Relaxed structures from a DFT study of interstitial Cu at the coherent twin boundary on (111) in BP (F-43m); a rotation twin

They can include metastable forms, forms that only their symmetry keeps from distorting, and reference structures, such as a clean host or a free molecule. Many lattices were held, and may come from another functional. Learned potentials proposed many of the starting structures, and made any amorphous part.

A periodic cell with the fault and a point defect at one site (168 B, 1 Cu and 168 P atoms, charge +1), relaxed in r2SCAN:
337
Lattice="9.6139 -5.5506 0 0 11.1011 0 0 0 36.678" pbc="T T T"
P -0.001 11.1 1.768
P 4.809 -2.777 1.933
P 8.002 -2.766 1.927
P 3.217 0.002 1.927
P 6.409 -0.001 1.933
P 1.611 2.784 1.927
P 4.804 2.773 1.933
P 8.007 2.761 1.927
P 3.204 5.55 1.933
P 0 5.552 1.933
P 6.396 5.553 1.927
P 1.606 8.312 1.927
B 6.411 -3.702 2.594
B 1.637 -0.946 2.562
B 4.813 -0.929 2.594
B 8.012 -0.918 2.594
B 3.203 1.849 2.594
B 6.403 1.846 2.594
B 0 1.89 2.562
B 1.602 4.632 2.594
B 4.801 4.621 2.594
B 7.977 4.605 2.562
B 0 7.402 2.594
B 3.211 7.397 2.593
Cu 0.002 0.002 3.881
P 6.402 -3.695 4.559
P 1.728 -0.997 4.615
P 4.832 -0.928 4.56
P 8.003 -0.901 4.56
P 6.394 1.832 4.56
P 3.213 1.855 4.559
P 0 1.995 4.615
P 1.612 4.649 4.56
P 4.783 4.623 4.56
P 7.888 4.554 4.614
P 0.001 7.392 4.559
P 3.221 7.382 4.56
B 7.981 -4.606 5.248
B 6.423 -1.848 5.223
B 1.635 0.944 5.248
B 4.803 0.915 5.223
B 8.005 0.936 5.223
B 3.193 3.703 5.223
B 1.611 6.487 5.223
B 4.813 6.465 5.223
B 0.001 9.215 5.248
B 3.292 -1.899 5.255
B 6.325 3.652 5.255
B 0.001 3.801 5.255
P 8.009 -4.622 7.199
P 3.222 -1.857 7.208
P 6.413 -1.847 7.187
P 1.607 0.929 7.199
P 4.807 0.924 7.187
P 8.01 0.929 7.187
P 0.001 3.721 7.207
P 3.203 3.703 7.187
P 6.394 3.693 7.207
P 1.606 6.48 7.187
P 4.808 6.475 7.187
P 0.001 9.249 7.199
B 8.013 -2.768 7.845
B 0.001 0.002 7.84
B 3.21 -0.001 7.845
B 6.41 0.002 7.842
B 1.603 2.783 7.845
B 8.008 2.775 7.845
B 6.406 5.55 7.845
B 3.206 5.553 7.842
B 1.609 8.326 7.845
B 4.82 -2.78 7.852
B 4.797 2.771 7.852
B 0.001 5.566 7.852
P 4.813 -2.775 9.833
P 8.013 -2.77 9.83
P 0.001 0.003 9.827
P 3.208 0.001 9.83
P 6.41 0.003 9.828
P 1.603 2.78 9.83
P 4.804 2.776 9.833
P 8.011 2.777 9.83
P 0.001 5.559 9.833
P 3.206 5.553 9.828
P 6.409 5.552 9.83
P 1.606 8.328 9.831
B 8.013 -4.623 10.483
B 3.208 -1.849 10.486
B 6.412 -1.847 10.487
B 1.604 0.928 10.483
B 4.808 0.926 10.487
B 8.011 0.928 10.487
B 0.001 3.706 10.486
B 3.205 3.704 10.487
B 6.408 3.702 10.486
B 1.605 6.479 10.487
B 4.808 6.477 10.487
B 0.001 9.253 10.483
P 8.013 -4.623 12.443
P 3.207 -1.848 12.445
P 6.411 -1.847 12.445
P 1.603 0.928 12.443
P 4.808 0.927 12.445
P 8.012 0.928 12.445
P 0.001 3.704 12.444
P 3.205 3.704 12.445
P 6.41 3.703 12.445
P 1.604 6.479 12.445
P 4.808 6.478 12.445
P 0.001 9.254 12.443
B 6.41 -3.698 13.094
B 1.603 -0.923 13.094
B 4.808 -0.923 13.096
B 8.013 -0.922 13.095
B 0.001 1.853 13.093
B 3.205 1.853 13.094
B 6.41 1.853 13.095
B 1.603 4.628 13.095
B 4.808 4.628 13.095
B 8.012 4.628 13.093
B 0.001 7.404 13.094
B 3.206 7.403 13.095
P 6.41 -3.698 15.056
P 1.603 -0.923 15.055
P 4.808 -0.923 15.056
P 8.012 -0.923 15.056
P 0.001 1.852 15.055
P 3.205 1.852 15.055
P 6.41 1.852 15.056
P 1.603 4.628 15.056
P 4.808 4.627 15.056
P 8.012 4.628 15.055
P 0.001 7.403 15.055
P 3.206 7.403 15.056
B 4.808 -2.774 15.707
B 8.012 -2.773 15.706
B 0.001 0.002 15.706
B 3.205 0.002 15.706
B 6.41 0.002 15.707
B 1.603 2.777 15.706
B 4.807 2.777 15.707
B 8.012 2.777 15.706
B 0.001 5.553 15.707
B 3.205 5.552 15.707
B 6.41 5.552 15.706
B 1.603 8.328 15.706
P 4.808 -2.774 17.668
P 8.012 -2.774 17.667
P 0 0.001 17.667
P 3.205 0.001 17.667
P 6.41 0.001 17.667
P 1.603 2.777 17.667
P 4.807 2.776 17.667
P 8.012 2.777 17.667
P 0.001 5.552 17.667
P 3.205 5.552 17.667
P 6.41 5.552 17.667
P 1.603 8.327 17.667
B 8.012 -4.625 18.318
B 3.205 -1.849 18.319
B 6.41 -1.849 18.319
B 1.603 0.926 18.318
B 4.807 0.926 18.319
B 8.012 0.926 18.319
B 0 3.701 18.318
B 3.205 3.701 18.318
B 6.41 3.701 18.318
B 1.603 6.477 18.319
B 4.807 6.476 18.319
B 0 9.252 18.318
P 8.012 -4.625 20.279
P 3.205 -1.85 20.279
P 6.41 -1.85 20.279
P 1.603 0.925 20.279
P 4.807 0.925 20.279
P 8.012 0.925 20.279
P 0 3.701 20.279
P 3.205 3.701 20.279
P 6.41 3.701 20.279
P 1.603 6.476 20.279
P 4.807 6.476 20.279
P 0 9.251 20.279
B 6.409 -3.7 20.93
B 1.603 -0.925 20.931
B 4.807 -0.925 20.931
B 8.012 -0.925 20.931
B 0 1.85 20.931
B 3.205 1.85 20.93
B 6.409 1.85 20.931
B 1.603 4.626 20.931
B 4.807 4.625 20.931
B 8.012 4.626 20.931
B 0 7.401 20.93
B 3.205 7.401 20.931
P 6.409 -3.701 22.891
P 1.602 -0.925 22.891
P 4.807 -0.925 22.891
P 8.012 -0.925 22.891
P 0 1.85 22.891
P 3.205 1.85 22.891
P 6.409 1.85 22.891
P 1.602 4.625 22.891
P 4.807 4.625 22.891
P 8.012 4.625 22.891
P 0 7.4 22.891
P 3.205 7.4 22.891
B 4.807 -2.776 23.543
B 8.011 -2.776 23.543
B 0 0 23.543
B 3.204 0 23.543
B 6.409 0 23.543
B 1.602 2.775 23.543
B 4.807 2.775 23.543
B 8.012 2.775 23.543
B 0 5.55 23.543
B 3.204 5.55 23.543
B 6.409 5.55 23.543
B 1.602 8.325 23.543
P 8.011 -2.776 25.502
P 3.204 -0.001 25.502
P 6.409 -0.001 25.502
P 1.602 2.774 25.502
P 4.807 2.774 25.502
P 8.011 2.774 25.502
P 0 5.549 25.502
P 3.204 5.55 25.502
P 6.409 5.55 25.502
P 1.602 8.325 25.502
P 4.806 8.325 25.502
P 0 11.1 25.502
B 6.408 -1.851 26.156
B 1.602 0.924 26.156
B 4.806 0.924 26.156
B 8.011 0.924 26.156
B -0.001 3.699 26.155
B 3.204 3.699 26.156
B 6.409 3.699 26.155
B 1.602 6.474 26.156
B 4.806 6.475 26.156
B 8.011 6.474 26.156
B -0.001 9.25 26.156
B 3.204 9.25 26.155
P 6.408 -1.852 28.139
P 9.613 -1.852 28.139
P 1.601 0.924 28.14
P 4.806 0.924 28.139
P 8.01 0.923 28.139
P 3.204 3.699 28.139
P 6.409 3.699 28.139
P 9.613 3.699 28.14
P 1.601 6.474 28.139
P 4.806 6.474 28.139
P 8.01 6.474 28.14
P 3.203 9.25 28.139
B 8.01 -2.777 28.797
B 3.204 -0.002 28.797
B 6.408 -0.002 28.798
B 9.613 -0.003 28.797
B 1.602 2.774 28.797
B 4.807 2.774 28.797
B 8.01 2.773 28.797
B 3.203 5.549 28.798
B 6.408 5.549 28.797
B 9.613 5.549 28.798
B 1.601 8.324 28.797
B 4.805 8.325 28.797
P 8.009 -2.777 30.754
P 3.204 -0.002 30.754
P 6.408 -0.002 30.756
P 9.612 -0.004 30.754
P 1.602 2.774 30.754
P 4.807 2.774 30.754
P 8.01 2.772 30.754
P 3.203 5.548 30.756
P 6.407 5.549 30.754
P 9.613 5.548 30.755
P 1.601 8.323 30.754
P 4.804 8.324 30.754
B 9.613 -3.701 31.407
B 4.805 -0.927 31.409
B 8.01 -0.928 31.409
B 3.206 1.85 31.405
B 6.408 1.848 31.409
B 9.613 1.845 31.405
B 1.601 4.623 31.409
B 4.806 4.624 31.409
B 8.009 4.623 31.407
B 3.203 7.399 31.409
B 6.405 7.4 31.405
B 1.602 10.173 31.407
P 9.612 -3.7 33.366
P 4.805 -0.927 33.37
P 8.01 -0.928 33.37
P 6.409 1.848 33.37
P 9.613 1.842 33.363
P 3.208 1.851 33.363
P 1.601 4.622 33.37
P 4.806 4.624 33.37
P 8.008 4.622 33.366
P 3.203 7.398 33.37
P 6.403 7.401 33.363
P 1.603 10.172 33.366
B 6.407 -1.852 34.024
B 9.613 -1.851 34.025
B 1.608 0.927 34.009
B 4.807 0.923 34.024
B 8.01 0.922 34.024
B 3.204 3.699 34.024
B 6.407 3.698 34.025
B 9.613 3.691 34.009
B 1.601 6.472 34.024
B 4.805 6.474 34.024
B 8.004 6.477 34.009
B 3.204 9.248 34.025
P 6.406 -1.851 35.987
P 1.617 0.932 35.962
P 4.808 0.924 35.987
P 8.01 0.921 35.987
P -0.001 3.701 35.988
P 3.206 3.7 35.987
P 6.406 3.697 35.988
P 9.613 3.68 35.962
P 1.602 6.472 35.987
P 4.804 6.475 35.987
P 7.995 6.483 35.962
P 3.206 9.248 35.987
B -0.001 11.099 36.533
B 8.01 -2.774 36.64
B 3.207 -0.002 36.641
B 6.409 -0.002 36.646
B 1.603 2.777 36.641
B 4.805 2.773 36.647
B 8.009 2.771 36.64
B 3.204 5.549 36.646
B 6.405 5.548 36.641
B -0.001 5.55 36.647
B 1.604 8.322 36.641
B 4.807 8.324 36.647

A periodic cell with the fault and a point defect at one site (168 B, 1 Cu and 168 P atoms, charge +1), relaxed in r2SCAN:
337
Lattice="9.6139 -5.5506 0 0 11.1011 0 0 0 36.678" pbc="T T T"
P 4.806 -2.775 1.945
P 8.011 -2.775 1.945
P 0 0 1.945
P 3.204 0 1.944
P 6.409 0 1.945
P 1.602 2.775 1.944
P 4.806 2.775 1.944
P 8.011 2.775 1.944
P 0 5.55 1.945
P 3.204 5.55 1.945
P 6.409 5.55 1.945
P 1.602 8.326 1.945
B 6.409 -3.7 2.596
B 1.602 -0.925 2.596
B 4.806 -0.925 2.596
B 8.011 -0.925 2.596
B 0 1.85 2.596
B 3.204 1.85 2.596
B 6.409 1.85 2.596
B 1.602 4.625 2.596
B 4.807 4.625 2.596
B 8.011 4.625 2.596
B 0 7.401 2.596
B 3.204 7.401 2.596
P 6.409 -3.7 4.557
P 1.602 -0.925 4.556
P 4.806 -0.925 4.556
P 8.011 -0.925 4.556
P 0 1.85 4.556
P 3.204 1.85 4.556
P 6.409 1.85 4.557
P 1.602 4.625 4.556
P 4.807 4.625 4.556
P 8.011 4.625 4.556
P 0 7.401 4.557
P 3.204 7.401 4.557
B 8.011 -4.625 5.208
B 3.204 -1.85 5.208
B 6.409 -1.85 5.208
B 1.602 0.925 5.208
B 4.807 0.925 5.208
B 8.011 0.925 5.208
B 0 3.7 5.208
B 3.204 3.701 5.208
B 6.409 3.7 5.208
B 1.602 6.476 5.208
B 4.806 6.476 5.208
B 0 9.251 5.208
P 8.011 -4.625 7.167
P 6.409 -1.85 7.167
P 3.204 -1.85 7.168
P 1.602 0.925 7.167
P 4.806 0.925 7.167
P 8.011 0.925 7.167
P 0 3.7 7.168
P 3.204 3.7 7.167
P 6.409 3.7 7.168
P 1.602 6.476 7.167
P 4.806 6.476 7.167
P -0.001 9.251 7.167
B 4.807 -2.775 7.821
B 8.011 -2.775 7.821
B -0.001 0 7.821
B 3.204 0 7.821
B 6.409 0 7.821
B 1.602 2.775 7.821
B 4.806 2.775 7.821
B 8.011 2.775 7.821
B 0 5.551 7.821
B 3.204 5.551 7.821
B 6.409 5.551 7.821
B 1.602 8.326 7.821
P 4.807 -2.775 9.804
P 8.011 -2.775 9.804
P 0 0 9.805
P 3.204 0.001 9.804
P 6.409 0 9.805
P 1.602 2.776 9.804
P 4.807 2.776 9.805
P 8.011 2.775 9.804
P 0 5.551 9.804
P 3.204 5.551 9.805
P 6.409 5.551 9.804
P 1.602 8.326 9.804
B 8.011 -4.625 10.462
B 3.204 -1.85 10.462
B 6.409 -1.85 10.462
B 1.602 0.925 10.462
B 4.807 0.925 10.462
B 8.011 0.925 10.462
B 0 3.701 10.462
B 3.204 3.701 10.462
B 6.409 3.701 10.462
B 1.602 6.476 10.462
B 4.807 6.476 10.462
B -0.001 9.251 10.462
P 8.011 -4.625 12.419
P 3.205 -1.849 12.419
P 6.41 -1.85 12.419
P 1.602 0.925 12.42
P 4.807 0.925 12.42
P 8.012 0.925 12.42
P 0 3.701 12.419
P 3.205 3.701 12.42
P 6.409 3.701 12.419
P 1.602 6.477 12.419
P 4.807 6.476 12.419
P 0 9.251 12.42
B 6.409 -3.7 13.073
B 1.602 -0.925 13.072
B 4.807 -0.925 13.072
B 8.012 -0.925 13.071
B -0.001 1.85 13.072
B 3.205 1.851 13.072
B 6.409 1.85 13.072
B 1.602 4.626 13.072
B 4.807 4.626 13.072
B 8.01 4.625 13.072
B 0 7.401 13.073
B 3.205 7.402 13.072
P 6.409 -3.7 15.033
P 1.602 -0.925 15.032
P 4.808 -0.925 15.032
P 8.013 -0.926 15.031
P -0.001 1.85 15.031
P 6.41 1.85 15.031
P 3.205 1.85 15.032
P 1.602 4.627 15.031
P 4.807 4.627 15.032
P 8.01 4.625 15.031
P 0 7.401 15.033
P 3.205 7.403 15.031
B 4.807 -2.775 15.687
B 8.012 -2.776 15.686
B 3.205 -0.001 15.684
B 6.412 -0.001 15.682
B 1.601 2.776 15.684
B 4.808 2.776 15.684
B 8.012 2.775 15.687
B 9.611 5.549 15.682
B 0 5.551 15.687
B 3.205 5.554 15.682
B 6.409 5.551 15.687
B 1.602 8.326 15.687
P 4.808 -2.775 17.647
P 8.012 -2.776 17.647
P 3.205 -0.003 17.643
P 6.415 -0.003 17.64
P 1.6 2.777 17.643
P 4.81 2.777 17.643
P 8.012 2.774 17.647
P 9.609 5.547 17.64
P 0.001 5.551 17.647
P 3.205 5.557 17.64
P 6.409 5.551 17.647
P 1.602 8.326 17.647
B 6.411 -1.851 18.302
B 1.596 0.921 18.285
B 4.814 0.921 18.285
B 8.013 0.924 18.302
B -0.001 3.701 18.303
B 3.205 3.708 18.285
B 6.411 3.701 18.303
B 1.603 6.477 18.302
B 4.807 6.477 18.302
B 8.011 6.475 18.302
B -0.001 9.25 18.302
B 3.205 9.25 18.303
P 1.586 0.916 20.239
P 4.824 0.916 20.238
P 3.205 3.72 20.239
P 6.412 -1.852 20.264
P 9.612 -1.849 20.265
P 8.014 0.924 20.264
P 6.412 3.701 20.265
P 9.613 3.699 20.264
P 1.602 6.478 20.264
P 4.808 6.478 20.264
P 8.01 6.474 20.264
P 3.205 9.249 20.265
B 3.205 1.85 20.806
B 6.41 -3.701 20.923
B 9.611 -3.7 20.917
B 4.809 -0.929 20.917
B 8.011 -0.925 20.924
B 6.413 1.85 20.918
B 1.6 4.628 20.917
B 4.81 4.628 20.917
B 8.013 4.626 20.924
B 0 7.401 20.924
B 3.205 7.399 20.924
B 1.601 10.173 20.917
P 3.206 1.849 22.717
P 6.41 -3.701 22.888
P 9.601 -3.703 22.881
P 4.816 -0.936 22.881
P 8.01 -0.924 22.888
P 6.423 1.847 22.882
P 1.599 4.638 22.881
P 4.812 4.638 22.881
P 8.015 4.626 22.888
P 0.001 7.401 22.888
P 3.205 7.398 22.888
P 1.594 10.166 22.881
B 8.006 -2.772 23.548
B 0.002 0.001 23.549
B 3.205 -0.04 23.516
B 6.408 0.001 23.549
B 9.608 0.003 23.548
B 1.568 2.795 23.516
B 4.842 2.795 23.516
B 8.018 2.779 23.548
B 3.205 5.548 23.549
B 6.416 5.553 23.548
B 1.603 8.318 23.548
B 4.807 8.318 23.548
Cu 3.204 1.852 24.823
P 7.987 -2.773 25.514
P 6.418 -0.005 25.513
P 9.599 0.019 25.514
P 8.037 2.779 25.514
P 9.606 5.545 25.513
P 3.205 5.56 25.513
P 6.425 5.569 25.514
P 1.594 8.303 25.514
P 4.816 8.303 25.514
P 3.206 -0.142 25.566
P 1.479 2.846 25.567
P 4.931 2.846 25.567
B 8.017 -4.614 26.178
B 6.397 -1.852 26.178
B 9.529 -1.802 26.21
B 1.571 0.907 26.203
B 4.839 0.907 26.203
B 8.007 0.937 26.178
B 3.205 3.736 26.203
B 6.494 3.748 26.21
B 1.595 6.465 26.178
B 4.815 6.465 26.178
B 0.013 9.249 26.178
B 3.205 9.154 26.209
P 8.013 -4.622 28.166
P 6.405 -1.851 28.166
P 9.597 -1.841 28.186
P 1.6 0.923 28.178
P 4.81 0.923 28.177
P 8.01 0.929 28.166
P 3.205 3.703 28.178
P 6.426 3.709 28.186
P 1.6 6.472 28.166
P 4.81 6.472 28.166
P 0.005 9.25 28.166
P 3.205 9.231 28.186
B 8.004 -2.776 28.832
B 3.205 -0.006 28.824
B 6.412 -0.002 28.827
B 9.61 0.006 28.832
B 1.598 2.778 28.824
B 4.812 2.778 28.824
B 8.02 2.775 28.831
B 9.612 5.549 28.827
B 3.205 5.553 28.827
B 6.413 5.557 28.832
B 1.599 8.319 28.832
B 4.811 8.318 28.832
P 8.008 -2.776 30.79
P 3.205 -0.003 30.785
P 6.41 -0.001 30.786
P 9.613 0.002 30.79
P 1.6 2.776 30.785
P 4.81 2.776 30.785
P 8.015 2.775 30.79
P 3.205 5.551 30.786
P 6.411 5.553 30.79
P 1.601 8.323 30.79
P 4.809 8.323 30.79
P -0.001 11.1 30.786
B 6.409 -3.701 31.443
B 9.613 -3.701 31.436
B 4.808 -0.927 31.436
B 8.011 -0.925 31.438
B 3.205 1.85 31.432
B 6.411 1.85 31.436
B 1.602 4.626 31.436
B 4.808 4.626 31.436
B 8.012 4.625 31.438
B 0 7.4 31.443
B 3.205 7.4 31.438
B 1.602 10.174 31.436
P 6.409 -3.701 33.402
P 1.602 -0.926 33.398
P 4.807 -0.926 33.398
P 8.011 -0.925 33.399
P 0 1.85 33.398
P 3.205 1.85 33.395
P 6.409 1.85 33.398
P 1.602 4.625 33.398
P 4.807 4.625 33.398
P 8.012 4.625 33.399
P 0 7.4 33.402
P 3.205 7.4 33.399
B 3.205 -1.851 34.049
B 1.603 0.925 34.047
B 4.807 0.925 34.047
B 0 3.7 34.049
B 3.205 3.7 34.048
B 6.409 3.7 34.049
B 8.012 -4.626 34.05
B 6.409 -1.85 34.05
B 8.011 0.925 34.05
B 1.603 6.475 34.05
B 4.807 6.475 34.05
B 0 9.251 34.05
P 8.012 -4.626 36.011
P 3.204 -1.85 36.01
P 6.409 -1.85 36.011
P 1.602 0.925 36.009
P 4.807 0.925 36.009
P 8.011 0.925 36.011
P 0 3.7 36.01
P 3.204 3.7 36.009
P 6.409 3.7 36.01
P 1.602 6.475 36.011
P 4.807 6.475 36.011
P 0 9.251 36.011
B 4.807 -2.775 36.661
B 8.012 -2.775 36.662
B 0 0 36.662
B 3.204 0 36.661
B 6.409 0 36.662
B 1.602 2.775 36.661
B 4.807 2.775 36.661
B 8.011 2.775 36.661
B 0 5.55 36.661
B 3.205 5.55 36.662
B 6.409 5.55 36.661
B 1.602 8.326 36.661

A periodic cell with the fault and a point defect at one site (168 B, 1 Cu and 168 P atoms, charge +1), relaxed in r2SCAN:
337
Lattice="9.6139 -5.5506 0 0 11.1011 0 0 0 36.678" pbc="T T T"
P 4.803 -2.772 1.922
P 8.005 -2.769 1.918
P 0 0.001 1.924
P 3.213 0.004 1.918
P 6.41 0.001 1.926
P 1.609 2.781 1.918
P 4.811 2.778 1.922
P 8.011 2.768 1.918
P 0 5.547 1.922
P 3.205 5.551 1.926
P 6.402 5.555 1.918
P 1.604 8.319 1.918
B 6.404 -3.696 2.575
B 1.609 -0.928 2.555
B 4.809 -0.924 2.584
B 8.012 -0.923 2.584
B 0 1.858 2.555
B 3.211 1.854 2.575
B 6.409 1.85 2.584
B 1.603 4.628 2.584
B 4.806 4.626 2.584
B 8.006 4.623 2.555
B 0.001 7.395 2.575
B 3.206 7.401 2.584
P 6.373 -3.679 4.535
P 1.667 -0.962 4.5
P 4.814 -0.921 4.549
P 8.005 -0.92 4.549
P 6.408 1.843 4.549
P 0 1.925 4.5
P 3.241 1.871 4.535
P 1.609 4.631 4.549
P 4.8 4.629 4.549
P 7.947 4.589 4.5
P 0 7.359 4.535
P 3.205 7.394 4.549
B 7.936 -4.581 5.182
B 3.232 -1.865 5.216
B 6.408 -1.842 5.211
B 4.814 0.923 5.212
B 8.006 0.921 5.211
B 1.677 0.969 5.183
B 0 3.733 5.216
B 3.206 3.709 5.212
B 6.382 3.685 5.216
B 1.608 6.471 5.212
B 4.799 6.474 5.212
B 0.001 9.165 5.182
Cu 9.613 -5.55 5.849
P 7.949 -4.589 7.226
P 3.208 -1.852 7.178
P 6.402 -1.842 7.176
P 4.817 0.927 7.176
P 8.008 0.915 7.176
P 1.664 0.961 7.226
P 0 3.705 7.178
P 3.212 3.708 7.176
P 6.406 3.699 7.178
P 1.606 6.466 7.176
P 4.797 6.478 7.176
P 0 9.18 7.226
B 4.808 -2.776 7.838
B 8.006 -2.747 7.849
B 3.231 -0.009 7.849
B 6.409 0 7.837
B 1.608 2.803 7.849
B 4.806 2.775 7.838
B 7.99 2.757 7.849
B 6.382 5.542 7.849
B 0 5.552 7.838
B 3.205 5.551 7.837
B 1.623 8.307 7.849
B 0 0 7.918
P 4.808 -2.777 9.825
P 8.01 -2.768 9.834
P 3.211 -0.004 9.834
P 6.409 0 9.825
P 1.603 2.783 9.834
P 4.805 2.774 9.826
P 8.005 2.771 9.834
P 6.402 5.547 9.834
P 0 5.552 9.825
P 3.204 5.55 9.825
P 1.608 8.321 9.834
P 0 0 9.866
B 8.005 -4.622 10.49
B 3.208 -1.853 10.488
B 6.407 -1.849 10.486
B 1.608 0.928 10.49
B 4.809 0.925 10.486
B 8.01 0.922 10.486
B -0.001 3.704 10.488
B 3.206 3.702 10.486
B 6.405 3.698 10.488
B 1.603 6.472 10.486
B 4.803 6.476 10.486
B 0 9.243 10.49
P 8.008 -4.624 12.449
P 3.205 -1.851 12.447
P 6.407 -1.85 12.446
P 1.604 0.926 12.449
P 4.808 0.925 12.446
P 8.01 0.923 12.446
P -0.001 3.702 12.447
P 3.205 3.701 12.446
P 6.407 3.699 12.447
P 1.602 6.474 12.446
P 4.805 6.476 12.446
P -0.001 9.247 12.449
B 9.613 -3.7 13.096
B 1.602 -0.926 13.096
B 4.806 -0.925 13.097
B 8.01 -0.926 13.097
B 6.409 1.849 13.097
B 9.613 1.847 13.097
B 3.206 1.851 13.097
B 1.602 4.625 13.097
B 4.806 4.626 13.097
B 8.01 4.624 13.096
B 3.203 7.4 13.097
B 6.406 7.401 13.097
P 6.408 -3.7 15.059
P 1.602 -0.926 15.058
P 4.806 -0.925 15.059
P 8.01 -0.926 15.059
P 6.409 1.85 15.059
P -0.001 1.85 15.058
P 3.205 1.85 15.059
P 1.602 4.625 15.059
P 4.806 4.625 15.059
P 8.011 4.625 15.058
P -0.001 7.4 15.059
P 3.204 7.4 15.059
B 4.806 -2.776 15.71
B 8.01 -2.776 15.709
B -0.001 0 15.709
B 3.204 0 15.709
B 6.408 -0.001 15.71
B 1.602 2.775 15.709
B 4.806 2.775 15.71
B 8.011 2.775 15.709
B -0.001 5.55 15.71
B 3.204 5.55 15.71
B 6.408 5.55 15.709
B 1.601 8.325 15.709
P 4.806 -2.776 17.671
P 8.011 -2.776 17.671
P -0.001 0 17.67
P 3.204 0 17.671
P 6.409 0 17.671
P 1.602 2.775 17.671
P 4.806 2.775 17.671
P 8.011 2.775 17.671
P -0.001 5.55 17.671
P 3.204 5.55 17.671
P 6.409 5.55 17.671
P 1.602 8.326 17.671
B 8.011 -4.626 18.322
B 3.204 -1.851 18.322
B 6.408 -1.851 18.322
B 1.601 0.925 18.322
B 4.806 0.925 18.322
B 8.011 0.925 18.322
B -0.001 3.7 18.322
B 3.204 3.7 18.322
B 6.408 3.7 18.322
B 1.602 6.475 18.322
B 4.806 6.475 18.322
B -0.001 9.251 18.322
P 8.011 -4.626 20.283
P 3.204 -1.85 20.283
P 6.409 -1.85 20.283
P 1.602 0.925 20.283
P 4.806 0.925 20.283
P 8.011 0.925 20.283
P -0.001 3.7 20.283
P 3.204 3.7 20.283
P 6.409 3.7 20.283
P 1.602 6.475 20.283
P 4.806 6.475 20.283
P -0.001 9.251 20.283
B 6.409 -3.701 20.935
B 1.602 -0.926 20.935
B 4.806 -0.926 20.935
B 8.011 -0.925 20.935
B -0.001 1.85 20.935
B 3.204 1.85 20.935
B 6.409 1.85 20.935
B 1.602 4.625 20.935
B 4.806 4.625 20.935
B 8.011 4.625 20.935
B -0.001 7.401 20.935
B 3.204 7.4 20.935
P 6.409 -3.7 22.895
P 1.602 -0.925 22.896
P 4.806 -0.925 22.896
P 8.011 -0.925 22.896
P 3.204 1.85 22.895
P -0.001 1.85 22.896
P 6.409 1.85 22.896
P 1.602 4.625 22.896
P 4.806 4.625 22.896
P 8.011 4.626 22.896
P -0.001 7.401 22.895
P 3.204 7.401 22.896
B 4.806 -2.776 23.547
B 8.011 -2.775 23.547
B -0.001 0 23.547
B 3.204 0 23.547
B 6.409 0 23.547
B 1.602 2.775 23.547
B 4.806 2.775 23.547
B 8.011 2.775 23.547
B -0.001 5.551 23.547
B 3.204 5.55 23.547
B 6.408 5.55 23.547
B 1.602 8.326 23.547
P 4.807 -2.775 25.507
P 8.012 -2.775 25.507
P 0 0 25.507
P 3.205 0 25.507
P 6.409 0 25.507
P 1.602 2.775 25.507
P 4.807 2.775 25.507
P 8.012 2.776 25.507
P 0 5.551 25.507
P 3.205 5.551 25.507
P 6.409 5.551 25.507
P 1.602 8.326 25.507
B 8.011 -4.625 26.16
B 3.205 -1.85 26.16
B 6.409 -1.85 26.16
B 1.602 0.925 26.16
B 4.807 0.925 26.16
B 8.012 0.925 26.16
B 0 3.701 26.16
B 3.205 3.7 26.16
B 6.409 3.7 26.16
B 1.602 6.476 26.16
B 4.807 6.476 26.16
B 0 9.251 26.16
P 8.012 -4.625 28.144
P 3.205 -1.85 28.144
P 6.41 -1.85 28.144
P 1.603 0.926 28.144
P 4.807 0.925 28.144
P 8.012 0.925 28.144
P 0 3.701 28.144
P 3.205 3.701 28.144
P 6.41 3.701 28.144
P 1.603 6.476 28.144
P 4.807 6.476 28.144
P 0 9.251 28.144
B 4.807 -2.775 28.802
B 8.012 -2.775 28.802
B 0 0.001 28.802
B 3.205 0.001 28.802
B 6.41 0 28.802
B 1.603 2.776 28.802
B 4.807 2.776 28.802
B 8.012 2.776 28.802
B 0.001 5.551 28.802
B 3.205 5.551 28.802
B 6.41 5.551 28.802
B 1.603 8.326 28.802
P 4.807 -2.774 30.759
P 8.012 -2.775 30.759
P 0.001 0.001 30.759
P 3.205 0.001 30.759
P 6.41 0.001 30.759
P 1.603 2.776 30.759
P 4.808 2.776 30.759
P 8.012 2.776 30.759
P 0 5.551 30.759
P 3.205 5.551 30.759
P 6.41 5.551 30.759
P 1.603 8.327 30.759
B 6.41 -3.699 31.412
B 1.603 -0.924 31.412
B 4.807 -0.924 31.412
B 8.012 -0.924 31.412
B 0.001 1.851 31.412
B 3.205 1.851 31.412
B 6.41 1.851 31.412
B 1.603 4.626 31.412
B 4.808 4.627 31.412
B 8.012 4.626 31.412
B 0.001 7.402 31.412
B 3.205 7.402 31.412
P 6.41 -3.699 33.373
P 1.603 -0.924 33.372
P 4.807 -0.924 33.372
P 8.012 -0.925 33.372
P 0.001 1.851 33.372
P 3.206 1.851 33.373
P 6.41 1.851 33.372
P 1.603 4.626 33.372
P 4.808 4.627 33.372
P 8.012 4.626 33.372
P 0.001 7.401 33.373
P 3.205 7.402 33.372
B 8.012 -4.624 34.026
B 3.205 -1.849 34.025
B 6.409 -1.849 34.025
B 1.603 0.926 34.026
B 4.809 0.927 34.025
B 8.012 0.925 34.025
B 0.001 3.701 34.025
B 3.206 3.702 34.025
B 6.41 3.702 34.025
B 1.603 6.476 34.025
B 4.807 6.477 34.025
B 0.001 9.252 34.026
P 8.011 -4.624 35.986
P 3.205 -1.849 35.985
P 6.408 -1.848 35.985
P 1.604 0.927 35.986
P 4.81 0.927 35.985
P 8.012 0.924 35.985
P 0.001 3.701 35.985
P 3.207 3.702 35.985
P 6.41 3.701 35.985
P 1.603 6.474 35.985
P 4.806 6.478 35.985
P 0.001 9.251 35.986
B 4.806 -2.773 36.639
B 8.01 -2.772 36.637
B 0.001 0.001 36.64
B 3.208 0.002 36.637
B 6.41 0.001 36.642
B 1.605 2.778 36.637
B 4.809 2.777 36.64
B 8.012 2.773 36.637
B 0.001 5.55 36.639
B 3.205 5.552 36.642
B 6.407 5.553 36.637
B 1.603 8.324 36.637
